Relaxed structures from a DFT study of Sn on Zn's site at the threading edge (a-type) dislocation in ZnO (P63mc)

They can include metastable forms and reference structures, such as a clean host or a free molecule. Learned potentials proposed many of the starting structures, and made any amorphous part.

The defect in the dipole's cell (O340SnZn339, charge +1, net moment 1 μB), relaxed in r2SCAN:
680
Lattice="27.3351 0 0 1.646 28.0585 -0.0001 0 0 10.4225" pbc="T T T"
Zn 19.608 0.167 0.003
Zn 22.985 0.181 0.011
Zn 25.827 17.213 0
Zn 27.17 20.245 0.025
Zn 2.924 20.434 0.009
Zn 20.97 22.758 0.023
Zn 28.371 23.107 0.041
Zn 4.341 23.228 0.001
Zn 22.872 25.483 0.041
Zn 19.499 25.565 0.012
Zn 26.434 25.631 0.045
Zn 2.54 25.841 0.005
Zn 24.175 19.833 0.139
O 15.025 8.639 1.948
O 3.366 8.828 1.942
O 11.988 8.853 1.939
O 6.21 9.22 1.925
O 9.15 9.233 1.922
O 19.781 11.289 1.944
O 22.881 11.262 1.946
O 25.96 11.389 1.948
O 16.725 11.465 1.944
O 1.633 11.645 1.946
O 13.716 11.684 1.94
O 4.584 11.947 1.934
O 10.769 11.969 1.93
O 7.675 12.094 1.936
O 21.332 14.092 1.935
O 24.391 14.172 1.943
O 18.309 14.283 1.938
O 15.312 14.524 1.943
O 3.029 14.72 1.946
O 12.32 14.753 1.941
O 6.106 14.884 1.946
O 9.242 14.894 1.944
O 22.849 16.898 1.905
O 19.867 17.073 1.929
O 16.898 17.363 1.947
O 13.885 17.559 1.949
O 21.433 19.867 1.891
O 25.027 22.927 1.901
O 19.62 0.131 1.993
O 22.982 0.146 2
O 16.224 0.254 1.986
O 26.427 0.298 1.986
O 2.548 0.489 1.982
O 12.789 0.465 1.98
O 5.98 0.65 1.983
O 9.369 0.643 1.982
O 17.947 2.898 1.976
O 21.304 2.855 1.979
O 24.676 2.898 1.98
O 0.77 3.042 1.975
O 14.553 3.038 1.973
O 4.228 3.254 1.978
O 11.116 3.258 1.977
O 7.676 3.45 1.992
O 19.652 5.615 1.965
O 22.974 5.605 1.966
O 16.324 5.7 1.962
O 26.32 5.677 1.965
O 2.382 5.843 1.963
O 12.952 5.867 1.962
O 5.843 6.147 1.976
O 9.499 6.163 1.976
O 21.323 8.413 1.953
O 24.505 8.448 1.953
O 18.149 8.481 1.951
O 27.652 8.591 1.951
O 27.37 14.473 1.953
O 25.777 17.308 1.966
O 1.456 17.515 1.96
O 4.534 17.673 1.957
O 7.671 17.734 1.954
O 10.807 17.693 1.951
O 24.072 20.147 2.023
O 18.574 20.198 1.954
O 27.102 20.291 1.977
O 2.888 20.435 1.972
O 15.547 20.356 1.954
O 6.065 20.519 1.964
O 9.26 20.531 1.959
O 12.433 20.472 1.956
O 21.041 22.711 2.021
O 17.619 22.978 1.98
O 28.328 23.074 2.006
O 4.329 23.214 1.977
O 14.272 23.153 1.971
O 7.647 23.274 1.971
O 10.957 23.253 1.968
O 22.945 25.421 2.025
O 19.535 25.522 2.005
O 26.41 25.622 2.016
O 16.09 25.748 1.984
O 2.526 25.808 1.989
O 12.686 25.924 1.977
O 5.94 25.954 1.981
O 9.315 25.993 1.977
Zn 19.612 2.025 2.6
Zn 22.996 2.044 2.604
Zn 16.215 2.145 2.595
Zn 26.427 2.188 2.599
Zn 2.548 2.377 2.595
Zn 12.784 2.353 2.592
Zn 5.995 2.544 2.595
Zn 9.357 2.537 2.594
Zn 21.308 4.736 2.594
Zn 17.967 4.779 2.59
Zn 24.662 4.781 2.594
Zn 0.719 4.92 2.59
Zn 14.601 4.916 2.587
Zn 4.168 5.129 2.591
Zn 11.173 5.134 2.59
Zn 7.676 5.356 2.594
Zn 19.715 7.483 2.591
Zn 22.923 7.474 2.592
Zn 26.122 7.538 2.592
Zn 16.536 7.559 2.588
Zn 1.927 7.668 2.588
Zn 13.427 7.691 2.584
Zn 4.948 7.863 2.586
Zn 10.414 7.876 2.583
Zn 18.195 10.335 2.587
Zn 21.321 10.269 2.589
Zn 24.461 10.303 2.591
Zn 27.554 10.442 2.589
Zn 15.14 10.495 2.583
Zn 3.228 10.677 2.579
Zn 12.132 10.703 2.574
Zn 6.172 11.047 2.593
Zn 9.19 11.06 2.591
Zn 19.757 13.131 2.583
Zn 22.884 13.104 2.588
Zn 25.981 13.231 2.59
Zn 16.723 13.315 2.58
Zn 1.631 13.497 2.585
Zn 13.728 13.538 2.577
Zn 4.624 13.784 2.59
Zn 10.736 13.806 2.586
Zn 7.679 13.927 2.595
Zn 21.299 15.916 2.578
Zn 24.439 15.998 2.59
Zn 18.28 16.123 2.58
Zn 27.376 16.321 2.599
Zn 15.313 16.377 2.583
Zn 3.056 16.563 2.595
Zn 12.3 16.599 2.588
Zn 6.126 16.726 2.597
Zn 9.229 16.738 2.594
Zn 22.829 18.672 2.59
Zn 19.893 18.901 2.567
Zn 16.993 19.213 2.591
Zn 1.386 19.359 2.607
Zn 13.951 19.412 2.589
Zn 4.508 19.522 2.6
Zn 10.832 19.546 2.592
Zn 7.67 19.587 2.596
Zn 22.453 21.409 2.64
Zn 19.228 21.962 2.588
Zn 26.691 22.113 2.597
Zn 15.897 22.191 2.581
Zn 2.708 22.286 2.603
Zn 12.59 22.327 2.586
Zn 6.009 22.38 2.596
Zn 9.3 22.392 2.591
Zn 21.2 24.596 2.626
Zn 24.718 24.727 2.619
Zn 17.747 24.844 2.602
Zn 28.193 24.948 2.617
Zn 14.342 25.023 2.593
Zn 4.275 25.086 2.601
Zn 7.641 25.144 2.597
Zn 10.985 25.122 2.594
Zn 22.944 27.342 2.62
Zn 19.533 27.42 2.606
Zn 26.39 27.517 2.61
Zn 16.098 27.632 2.597
Zn 2.516 27.695 2.602
Zn 5.95 27.838 2.597
Zn 12.684 27.807 2.594
Zn 9.32 27.873 2.597
Zn 25.668 19.149 2.651
Zn 7.686 8.368 2.767
O 1.922 7.672 4.55
O 13.434 7.688 4.547
O 4.937 7.862 4.541
O 10.43 7.871 4.538
O 15.135 10.485 4.548
O 3.235 10.678 4.545
O 12.126 10.7 4.541
O 6.194 10.995 4.54
O 9.169 11.007 4.537
O 19.751 13.125 4.544
O 22.888 13.101 4.549
O 16.714 13.306 4.546
O 13.716 13.528 4.546
O 4.64 13.764 4.548
O 10.72 13.784 4.545
O 7.68 13.903 4.547
O 21.298 15.907 4.531
O 24.45 15.991 4.544
O 18.28 16.118 4.543
O 22.857 18.67 4.522
O 19.917 18.902 4.523
O 19.617 2.032 4.589
O 22.998 2.054 4.592
O 16.219 2.156 4.584
O 26.423 2.206 4.585
O 2.544 2.395 4.584
O 12.786 2.366 4.582
O 5.987 2.543 4.588
O 9.36 2.535 4.587
O 21.31 4.745 4.574
O 17.972 4.787 4.572
O 24.659 4.795 4.574
O 0.715 4.938 4.572
O 14.605 4.927 4.57
O 4.168 5.145 4.578
O 11.17 5.147 4.577
O 7.672 5.313 4.595
O 19.717 7.486 4.558
O 22.922 7.479 4.559
O 26.118 7.543 4.557
O 16.542 7.558 4.553
O 7.689 8.043 4.599
O 18.191 10.33 4.55
O 21.321 10.268 4.553
O 24.464 10.303 4.554
O 27.56 10.438 4.552
O 25.993 13.227 4.552
O 1.642 13.493 4.553
O 27.376 16.324 4.566
O 15.309 16.367 4.552
O 3.061 16.556 4.56
O 12.292 16.586 4.553
O 6.128 16.716 4.558
O 9.224 16.726 4.555
O 17.009 19.205 4.561
O 25.659 19.163 4.606
O 1.377 19.36 4.577
O 13.957 19.403 4.562
O 4.502 19.518 4.571
O 10.831 19.539 4.563
O 7.667 19.582 4.566
O 22.559 21.477 4.617
O 19.256 21.964 4.598
O 26.686 22.119 4.595
O 15.904 22.192 4.579
O 2.697 22.288 4.59
O 12.592 22.328 4.574
O 6.001 22.382 4.579
O 9.297 22.394 4.574
O 21.216 24.597 4.631
O 24.722 24.704 4.621
O 17.758 24.85 4.597
O 14.348 25.032 4.584
O 28.18 24.956 4.61
O 4.265 25.096 4.59
O 10.984 25.131 4.58
O 7.635 25.153 4.582
O 22.953 27.334 4.616
O 19.54 27.427 4.601
O 26.385 27.527 4.603
O 16.103 27.644 4.588
O 2.508 27.711 4.592
O 5.942 27.849 4.587
O 12.687 27.815 4.585
O 9.318 27.881 4.585
Zn 5.891 6.186 5.143
Zn 9.451 6.205 5.141
Zn 19.611 0.159 5.214
Zn 22.98 0.184 5.219
Zn 16.217 0.279 5.205
Zn 26.437 0.339 5.214
Zn 2.556 0.52 5.204
Zn 12.785 0.487 5.2
Zn 5.982 0.663 5.201
Zn 9.371 0.653 5.199
Zn 17.942 2.921 5.198
Zn 21.3 2.882 5.204
Zn 24.678 2.929 5.201
Zn 0.777 3.074 5.196
Zn 14.548 3.059 5.191
Zn 4.236 3.282 5.191
Zn 11.111 3.281 5.188
Zn 7.678 3.434 5.192
Zn 19.648 5.627 5.19
Zn 22.974 5.619 5.191
Zn 16.315 5.707 5.18
Zn 26.327 5.69 5.183
Zn 2.403 5.856 5.166
Zn 12.932 5.874 5.163
Zn 21.321 8.412 5.192
Zn 24.504 8.445 5.192
Zn 18.147 8.475 5.189
Zn 15.028 8.628 5.184
Zn 27.651 8.582 5.188
Zn 3.359 8.824 5.184
Zn 12.001 8.847 5.18
Zn 6.229 9.176 5.197
Zn 9.141 9.189 5.194
Zn 19.773 11.278 5.192
Zn 22.881 11.251 5.196
Zn 25.967 11.376 5.195
Zn 16.717 11.452 5.187
Zn 1.64 11.633 5.187
Zn 13.712 11.672 5.183
Zn 4.602 11.924 5.187
Zn 10.758 11.946 5.184
Zn 7.679 12.075 5.195
Zn 21.323 14.073 5.193
Zn 24.4 14.15 5.199
Zn 18.296 14.269 5.187
Zn 15.299 14.508 5.185
Zn 27.384 14.457 5.191
Zn 3.048 14.702 5.195
Zn 12.307 14.736 5.188
Zn 6.116 14.871 5.197
Zn 9.24 14.882 5.195
Zn 22.843 16.869 5.195
Zn 19.862 17.064 5.184
Zn 16.889 17.346 5.191
Zn 25.777 17.277 5.205
Zn 1.474 17.497 5.209
Zn 13.877 17.546 5.196
Zn 4.547 17.661 5.206
Zn 7.675 17.727 5.202
Zn 10.804 17.685 5.199
Zn 21.436 19.844 5.213
Zn 24.046 20.078 5.232
Zn 18.583 20.174 5.205
Zn 15.548 20.348 5.204
Zn 27.127 20.278 5.239
Zn 2.901 20.428 5.219
Zn 6.072 20.518 5.208
Zn 9.264 20.531 5.204
Zn 12.435 20.469 5.203
Zn 21.05 22.709 5.228
Zn 17.621 22.979 5.211
Zn 28.358 23.094 5.219
Zn 4.34 23.228 5.215
Zn 14.275 23.16 5.203
Zn 7.652 23.283 5.205
Zn 10.96 23.261 5.202
Zn 22.927 25.445 5.23
Zn 19.522 25.543 5.22
Zn 26.43 25.675 5.227
Zn 2.541 25.842 5.219
Zn 16.086 25.765 5.207
Zn 12.686 25.937 5.202
Zn 5.946 25.974 5.207
Zn 9.318 26.006 5.203
Zn 25.16 22.997 5.407
O 11.988 8.853 7.149
O 6.21 9.219 7.137
O 9.15 9.233 7.134
O 4.585 11.946 7.145
O 10.769 11.969 7.141
O 7.675 12.094 7.147
O 21.331 14.092 7.146
O 22.848 16.896 7.14
O 19.868 17.08 7.14
O 21.432 19.894 7.149
O 19.616 0.137 7.206
O 22.986 0.148 7.211
O 16.223 0.256 7.196
O 26.426 0.296 7.203
O 2.548 0.489 7.194
O 12.789 0.464 7.191
O 5.98 0.65 7.195
O 9.37 0.642 7.193
O 17.946 2.901 7.187
O 21.304 2.856 7.191
O 24.678 2.899 7.19
O 0.77 3.042 7.188
O 14.552 3.038 7.184
O 4.228 3.254 7.189
O 11.116 3.258 7.188
O 7.676 3.45 7.203
O 19.652 5.615 7.176
O 22.974 5.606 7.177
O 16.323 5.701 7.174
O 26.32 5.677 7.176
O 2.382 5.842 7.175
O 12.951 5.867 7.173
O 5.843 6.146 7.187
O 9.499 6.163 7.187
O 21.322 8.413 7.164
O 24.505 8.448 7.165
O 18.148 8.481 7.162
O 15.025 8.64 7.159
O 27.652 8.59 7.162
O 3.367 8.827 7.153
O 19.78 11.289 7.155
O 22.881 11.262 7.158
O 25.96 11.388 7.16
O 16.726 11.465 7.155
O 1.634 11.643 7.156
O 13.716 11.684 7.151
O 24.391 14.17 7.155
O 18.309 14.284 7.151
O 15.313 14.524 7.154
O 27.371 14.47 7.16
O 3.031 14.719 7.157
O 12.321 14.753 7.152
O 6.107 14.883 7.157
O 9.242 14.894 7.155
O 25.779 17.301 7.171
O 16.898 17.363 7.158
O 1.463 17.511 7.171
O 13.885 17.559 7.16
O 4.537 17.672 7.168
O 7.672 17.734 7.165
O 10.807 17.694 7.162
O 18.58 20.194 7.163
O 24.076 20.163 7.18
O 27.12 20.289 7.196
O 2.892 20.436 7.182
O 15.549 20.356 7.167
O 6.067 20.519 7.174
O 9.261 20.531 7.17
O 12.434 20.472 7.168
O 21.065 22.717 7.224
O 17.63 22.973 7.194
O 28.327 23.075 7.196
O 4.328 23.214 7.191
O 14.276 23.152 7.182
O 7.647 23.274 7.182
O 10.958 23.252 7.18
O 22.944 25.436 7.234
O 19.536 25.524 7.213
O 26.404 25.618 7.218
O 16.091 25.746 7.195
O 2.526 25.809 7.203
O 12.687 25.923 7.188
O 5.94 25.954 7.192
O 9.316 25.992 7.188
O 24.965 22.877 7.292
Zn 22.859 18.695 7.749
Zn 19.611 2.03 7.81
Zn 22.998 2.046 7.813
Zn 16.214 2.145 7.806
Zn 26.426 2.188 7.81
Zn 2.549 2.377 7.807
Zn 12.784 2.352 7.803
Zn 5.995 2.544 7.806
Zn 9.357 2.537 7.805
Zn 21.309 4.737 7.805
Zn 17.966 4.78 7.802
Zn 24.662 4.782 7.804
Zn 0.719 4.92 7.801
Zn 14.6 4.916 7.798
Zn 4.169 5.129 7.803
Zn 11.173 5.134 7.801
Zn 7.676 5.356 7.805
Zn 19.715 7.483 7.803
Zn 22.923 7.474 7.803
Zn 26.122 7.538 7.803
Zn 16.536 7.56 7.8
Zn 1.927 7.668 7.799
Zn 13.427 7.691 7.796
Zn 4.949 7.862 7.796
Zn 10.415 7.876 7.794
Zn 18.194 10.335 7.799
Zn 21.321 10.268 7.801
Zn 24.46 10.303 7.802
Zn 27.555 10.442 7.8
Zn 15.14 10.495 7.794
Zn 3.228 10.677 7.79
Zn 12.132 10.703 7.785
Zn 6.172 11.047 7.804
Zn 9.19 11.06 7.802
Zn 19.757 13.131 7.795
Zn 22.883 13.104 7.798
Zn 25.983 13.231 7.799
Zn 16.723 13.316 7.792
Zn 1.632 13.496 7.793
Zn 13.728 13.538 7.788
Zn 4.625 13.783 7.801
Zn 10.737 13.806 7.797
Zn 7.68 13.926 7.806
Zn 21.293 15.915 7.79
Zn 24.447 15.996 7.801
Zn 18.28 16.126 7.791
Zn 27.377 16.321 7.799
Zn 15.313 16.377 7.793
Zn 3.06 16.56 7.807
Zn 12.3 16.599 7.799
Zn 6.127 16.726 7.808
Zn 9.23 16.738 7.805
Zn 19.9 18.903 7.796
Zn 16.998 19.214 7.801
Zn 25.65 19.158 7.802
Zn 1.395 19.354 7.815
Zn 13.953 19.412 7.8
Zn 4.511 19.523 7.81
Zn 10.833 19.546 7.803
Zn 7.671 19.587 7.806
Zn 22.567 21.466 7.761
Zn 19.258 21.957 7.779
Zn 26.705 22.107 7.783
Zn 15.904 22.191 7.79
Zn 2.702 22.288 7.81
Zn 12.593 22.327 7.797
Zn 6.009 22.379 7.806
Zn 9.301 22.392 7.802
Zn 21.204 24.599 7.82
Zn 24.707 24.743 7.795
Zn 17.75 24.841 7.809
Zn 28.189 24.944 7.817
Zn 14.343 25.022 7.804
Zn 4.275 25.087 7.812
Zn 7.641 25.144 7.808
Zn 10.985 25.122 7.805
Zn 19.531 27.42 7.814
Zn 22.942 27.351 7.818
Zn 26.39 27.512 7.823
Zn 16.098 27.63 7.807
Zn 2.517 27.695 7.814
Zn 5.95 27.838 7.808
Zn 12.684 27.806 7.805
Zn 9.321 27.872 7.808
Zn 7.686 8.368 7.979
O 10.431 7.871 9.749
O 9.171 11.007 9.748
O 21.298 15.917 9.742
O 22.886 18.701 9.707
O 19.959 18.93 9.75
O 19.619 2.036 9.8
O 23.001 2.048 9.802
O 16.218 2.162 9.794
O 26.417 2.193 9.798
O 2.541 2.393 9.795
O 12.785 2.368 9.793
O 5.986 2.543 9.799
O 9.359 2.535 9.798
O 21.311 4.745 9.785
O 17.972 4.789 9.783
O 24.659 4.793 9.785
O 0.712 4.932 9.783
O 14.605 4.929 9.781
O 4.167 5.143 9.789
O 11.169 5.148 9.789
O 7.671 5.312 9.806
O 19.718 7.486 9.77
O 22.922 7.479 9.77
O 26.117 7.542 9.768
O 16.542 7.559 9.765
O 1.921 7.668 9.761
O 13.435 7.689 9.758
O 4.939 7.859 9.752
O 7.691 8.042 9.81
O 18.193 10.332 9.762
O 21.32 10.269 9.764
O 24.462 10.302 9.766
O 27.56 10.435 9.763
O 15.137 10.486 9.76
O 3.239 10.671 9.756
O 12.127 10.7 9.752
O 6.197 10.992 9.751
O 19.754 13.13 9.756
O 22.887 13.103 9.759
O 25.994 13.223 9.762
O 16.719 13.31 9.758
O 1.655 13.479 9.762
O 13.718 13.528 9.757
O 4.646 13.76 9.759
O 10.722 13.784 9.756
O 7.683 13.902 9.759
O 24.454 15.989 9.758
O 18.291 16.129 9.754
O 27.415 16.29 9.769
O 15.313 16.367 9.763
O 3.079 16.549 9.771
O 12.295 16.586 9.765
O 6.135 16.714 9.769
O 9.228 16.725 9.766
O 25.755 19.081 9.773
O 17.022 19.205 9.772
O 1.416 19.35 9.787
O 13.962 19.401 9.773
O 4.516 19.518 9.781
O 10.835 19.539 9.774
O 7.673 19.582 9.777
O 22.561 21.652 9.798
O 19.239 21.971 9.799
O 26.712 22.119 9.82
O 15.897 22.19 9.788
O 2.693 22.291 9.801
O 12.59 22.327 9.784
O 6.002 22.383 9.79
O 9.297 22.394 9.785
O 21.189 24.629 9.835
O 17.749 24.854 9.807
O 28.178 24.947 9.813
O 14.344 25.032 9.795
O 4.264 25.096 9.801
O 10.983 25.131 9.791
O 7.635 25.154 9.794
O 22.955 27.337 9.822
O 19.536 27.441 9.811
O 26.373 27.481 9.819
O 16.101 27.647 9.799
O 2.504 27.709 9.804
O 5.941 27.849 9.798
O 12.686 27.816 9.796
O 9.317 27.881 9.797
O 24.682 24.618 9.855
Zn 16.211 0.287 10.417
Zn 26.425 0.324 10.42
Zn 2.553 0.519 10.416
Zn 12.783 0.489 10.411
Zn 5.981 0.662 10.412
Zn 9.37 0.653 10.41
Zn 17.942 2.923 10.41
Zn 21.304 2.882 10.415
Zn 24.678 2.929 10.414
Zn 0.772 3.067 10.406
Zn 14.546 3.062 10.403
Zn 4.234 3.28 10.402
Zn 11.11 3.283 10.399
Zn 7.677 3.434 10.404
Zn 19.649 5.627 10.401
Zn 22.974 5.62 10.402
Zn 16.315 5.709 10.391
Zn 26.326 5.689 10.395
Zn 2.4 5.852 10.377
Zn 12.931 5.875 10.374
Zn 5.89 6.183 10.355
Zn 9.45 6.206 10.352
Zn 21.321 8.413 10.403
Zn 24.504 8.445 10.403
Zn 18.147 8.477 10.4
Zn 15.029 8.63 10.395
Zn 27.651 8.579 10.4
Zn 3.36 8.819 10.396
Zn 12.002 8.847 10.392
Zn 6.23 9.173 10.408
Zn 9.142 9.19 10.405
Zn 19.774 11.282 10.404
Zn 22.88 11.252 10.407
Zn 25.968 11.371 10.406
Zn 16.719 11.455 10.397
Zn 1.645 11.623 10.4
Zn 13.713 11.672 10.394
Zn 4.604 11.921 10.398
Zn 10.759 11.946 10.395
Zn 7.68 12.075 10.407
Zn 21.325 14.08 10.405
Zn 24.401 14.145 10.41
Zn 18.299 14.278 10.396
Zn 27.398 14.431 10.407
Zn 15.3 14.508 10.396
Zn 3.054 14.696 10.405
Zn 12.309 14.735 10.4
Zn 6.12 14.87 10.409
Zn 9.242 14.882 10.407
Zn 22.844 16.881 10.384
Zn 19.869 17.084 10.396
Zn 16.891 17.346 10.403
Zn 1.492 17.486 10.42
Zn 13.879 17.545 10.407
Zn 4.557 17.662 10.418
Zn 7.68 17.727 10.414
Zn 10.807 17.685 10.411
Zn 21.496 19.908 10.381
Zn 18.596 20.175 10.419
Zn 15.555 20.345 10.414
Zn 6.082 20.52 10.421
Zn 9.269 20.531 10.416
Zn 12.439 20.468 10.414
Sn 24.734 22.627 10.359
Zn 17.606 22.983 10.418
Zn 14.271 23.16 10.414
Zn 7.653 23.284 10.416
Zn 10.96 23.261 10.413
Zn 16.079 25.77 10.419
Zn 12.684 25.938 10.413
Zn 5.946 25.974 10.418
Zn 9.318 26.007 10.414
